DFT results

Crystal  Space group  System  Theory  Remark  Result  measured
SbSeCl  C2/m  -  LDA  without LO-TO splitting  ω_max(Γ) 223 cm^-1  -
In₂GaN₃  P3m1  -  PBEsol  -  lowest ω_opt(Γ) (< 0 if imaginary) 69.52 cm^-1  -
Sr₃STe₂  I4/mmm  -  PBEsol  doubtful  electron effective mass 0.34 mₑ  -
ZrIn₂Al  I4/mmm  with the lattice vectors of ZrIn₂Ga  r2SCAN  -  mean nearest-neighbor separation 2.904 Å; Al-site bond length averaged over the 12 nearest neighbours 3.097 Å  -
NiSn₂Pb₂  Immm  -  HSE06  doubtful: the cell and its end members may not have kept one structure  excess enthalpy over a mechanical mixture of I4/mmm NiSn₄ and I4/mmm NiPb₄ -2.360 meV atom⁻¹  -
Ca₂La₄Ge₂ON  I4/mmm  -  LDA  doubtful: it includes the strain energy of another functional's geometry  E_f -1.34 eV atom⁻¹  -
EuOH  R3̄m  -  r2SCAN  -  lowest ω_opt(Γ) (< 0 if imaginary) 102.2 cm^-1  -
SrCO₃  R3m  uniaxial ε_[11̄00] = +2%, ε⊥ = 0  r²SCAN+D3(BJ)-ATM  -  εs 8.2  unstrained SrCO3 (strontianite, Pnma): static permittivity = 8.85 (at 167 kHz)